DFT (r2SCAN) predicts that monoclinic As4 B8 P3 Sb1 [Pm, monoclinic] has a ⟨d_NN⟩ (B site, 4-fold coordination) of 2.060 Å.
DFT (r2SCAN) gives monoclinic Al2 As3 B2 P1 [Cm, monoclinic] a ⟨d_NN⟩ (B site, 4-fold coordination) of 2.166 Å.
hybrid DFT (HSE06) gives monoclinic Al2 As1 B2 P1 Sb2 [C2, monoclinic] a ⟨d_NN⟩ (B site, 4-fold coordination) of 2.227 Å.
DFT (r2SCAN) gives monoclinic Al4 B1 Sb5 [Cm, monoclinic] a ⟨d_NN⟩ (B site, 4-fold coordination) of 2.383 Å.